Computed values

1. Hf3S4Se2 (#164), P substituting for Se (PSe), 1/8 substitution: PBE+D3(BJ) energy of substitution 2.10 eV
2. ZnMg4HgS4Se2 (#8), I substituting for S (IS) (site 1 of 4), 1/8 substitution: r²SCAN energy of substitution 2.07 eV
3. Al-Cu compound AlCu (#166), Ga substituting for Al (GaAl), 1/16 substitution: r²SCAN (remark: doubtful: it includes the strain energy of another functional's geometry) energy of substitution 0.24 eV
4. hexagonal barium metatitanate (#194), Ni substituting for Ti (NiTi) (site 2 of 2), 1/6 substitution: r²SCAN energy of substitution 8.37 eV
5. phenacite-type trigermanium tetranitride, Sb substituting for Ge (SbGe), 1/12 substitution: LDA (remark: doubtful: it includes the strain energy of another functional's geometry) energy of substitution 3.49 eV
6. hafnium germanate (#88), Ga substituting for Ge (GaGe), 1/4 substitution: GGA-PBEsol energy of substitution 1.63 eV
7. SnTaS2Se2 (#6), Sb substituting for Se (SbSe) (next to 2 Sn and 1 Ta), 1/8 substitution: r2SCAN+D3(BJ) energy of substitution 1.48 eV
8. manganous sulfide (#119), Ga substituting for Mn (GaMn), 1/16 substitution: r2SCAN+rVV10 (remark: doubtful: it includes the strain energy of another functional's geometry) energy of substitution 1.79 eV
9. gallium scandium nitride GaSc3N4 (#25), Cd substituting for Ga (CdGa), 1/4 substitution: GGA-PBE energy of substitution 1.96 eV
10. Si3CSn2 (#156), In substituting for Si (InSi) (next to 1 Si and 3 Sn), 1/12 substitution: GGA-PBEsol energy of substitution 0.59 eV
11. scandium lutetium aluminum oxide ScLuAl2O6 (#164), Cl substituting for O (ClO) (site 1 of 3), 1/18 substitution: r²SCAN energy of substitution 6.06 eV
12. mercury(II) telluride (#154), In substituting for Hg (InHg), 1/12 substitution: PBE+D4 (remark: doubtful: it includes the strain energy of another functional's geometry) energy of substitution -0.22 eV
13. indium gallium antimonide InGa3Sb4 (#160), Hg substituting for Ga (HgGa) (site 2 of 3), 1/12 substitution: LDA energy of substitution 0.63 eV
14. AlGa2P2As (#156), Mg substituting for Al (MgAl), 1/4 substitution: PBEsol+D3(BJ) energy of substitution 0.95 eV
15. SiGe (#166), Sb substituting for Ge (SbGe), 1/14 substitution: LAK (remark: doubtful: it includes the strain energy of another functional's geometry) energy of substitution 1.30 eV
16. bismuth selenide Bi3Se4 (#166), As substituting for Bi (AsBi) (site 1 of 2), 1/12 substitution: PBE+D3(BJ) energy of substitution 0.79 eV